DFT results

DFT (PBEsol) gives MgZn3O4 in P3m1 (+2% uniaxial strain along [0001], other dimensions held) (remark: doubtful: the differences between the cells may be largely numerical noise or rounding) a hole conductivity effective mass (directional harmonic mean) of 0.605 m_0.
rSCAN predicts that ordered Mg0.75Zn0.25O in Imm2, No. 44 has a hole conductivity effective mass (directional harmonic mean) of 1.999 m_0.
DFT-LDA predicts that ScNbO4 in P-4m2, No. 115 (at 2 GPa) has a hole conductivity effective mass (directional harmonic mean) of 1.327 m_0.
r2SCAN+rVV10 gives an ultrathin sheet of SnPt2S2Te3Se (-2.4% uniaxial strain along a shortest lattice vector) a hole conductivity effective mass (directional harmonic mean) of 0.554 m_0, an energy relative to the unstrained structure of 5.436 meV atom⁻¹ and a uniaxial membrane stress (negative in compression) of -1.714 N/m.
LAK gives In3AlN4 in P3m1 a hole conductivity effective mass (directional harmonic mean) of 0.308 m_0.
r2SCAN meta-GGA predicts that Ga6Al2P7As in P3m1, No. 156 (+2.25% biaxial strain in the (0001) plane, other dimensions held) has a hole conductivity effective mass (directional harmonic mean) of 0.320 m_0, an energy relative to the unstrained structure of 13.34 meV atom⁻¹ and an average in-plane stress (tensile positive) of 4.475 GPa.
r2SCAN meta-GGA gives RbCa2AsSe in I-4m2 a hole conductivity effective mass (directional harmonic mean) of 1.368 m_0.
PBEsol+D3(BJ) gives Ga5AlN6 in Cm, No. 8 a hole conductivity effective mass (directional harmonic mean) of 0.440 m_0.
DFT (PBE) predicts that Cd4SSe2Te in Pm, No. 6 (remark: doubtful: the gap is so narrow that the bands may be inverted) has a hole conductivity effective mass (directional harmonic mean) of 0.136 m_0.
LAK gives CaH12O6Br2 in P321, No. 150 a hole conductivity effective mass (directional harmonic mean) of 1.379 m_0.
DFT (PBE) predicts that ordered Hf0.25Ti0.75O2 in C222, No. 21 (-1.2% uniaxial strain along [010]) (remark: doubtful) has a hole conductivity effective mass (directional harmonic mean) of 2.246 m_0.
DFT (PBE) gives Li5ZrP3 in C2/c, No. 15 (remark: doubtful) a hole conductivity effective mass (directional harmonic mean) of 0.581 m_0.
DFT (PBEsol) gives ordered In1.5Al0.5O3 in R3, No. 146 (+1.5% uniaxial strain along [1-100], other dimensions held) (remark: doubtful) a hole conductivity effective mass (directional harmonic mean) of 2.772 m_0.
AM05 predicts that ordered ZnS0.5Se0.5 in P-4m2, No. 115 has a hole conductivity effective mass (directional harmonic mean) of 0.323 m_0, a G_VRH of 28.06 GPa, a Hill-averaged Young's modulus of 75.20 GPa, a C33 of 103.8 GPa and a C44 of 38.90 GPa.
DFT (PBEsol) gives InAl2As3 in C222, No. 21 a hole conductivity effective mass (directional harmonic mean) of 0.174 m_0.
As measured, unstrained SiC (4H, P63mc) has a hole mass of 1 m_e (300 K). PBE+D3(BJ) gives 4H-SiC (+3% uniaxial strain along [0001]) a hole conductivity effective mass (directional harmonic mean) of 0.676 m_0.
DFT (PBE) predicts that BaHfMoO6 in F-43m, No. 216 (remark: doubtful) has a hole conductivity effective mass (directional harmonic mean) of 1.617 m_0.
DFT-LDA gives CdSn5S6 in Pm, No. 6 a hole conductivity effective mass (directional harmonic mean) of 0.413 m_0.
optB88-vdW gives cubic BaZrO3 in Pm-3m, No. 221 (+2.25% shear strain between [001] and [110]) a hole conductivity effective mass (directional harmonic mean) of 1.234 m_0, an energy relative to the unstrained structure of 2.115 meV atom⁻¹ and a shear stress σs of 1.993 GPa.
DFT (PBE) gives CdZn2In2O6 in R3m, No. 160 (+0.8% biaxial strain in the (11-20) plane) a hole conductivity effective mass (directional harmonic mean) of 0.943 m_0.
DFT (PBE) predicts that Be10ZnCdO12 in P1 (+3% biaxial strain in the (010) plane, other dimensions held) (remark: doubtful) has a hole conductivity effective mass (directional harmonic mean) of 1.617 m_0.
DFT (PBE) predicts that Y3Ga2AlN6 in Cm has a hole conductivity effective mass (directional harmonic mean) of 2.240 m_0.
DFT-LDA predicts that an ultrathin sheet of MgSnS2 (+4% uniaxial strain along a shortest lattice vector) has a hole conductivity effective mass (directional harmonic mean) of 1.189 m_0, an energy relative to the unstrained structure of 4.575 meV atom⁻¹ and a uniaxial membrane stress (negative in compression) of 1.045 N/m.
DFT (PBEsol) gives AlBN2 in P-4m2, No. 115 (+2% biaxial strain in the (100) plane) (remark: doubtful) a hole conductivity effective mass (directional harmonic mean) of 0.715 m_0.